First-principles data

Within DFT (PBEsol), the (100) surface of WRh3 (I4/mmm) (3.8 Å film) is found to have a WF of 4.92 eV.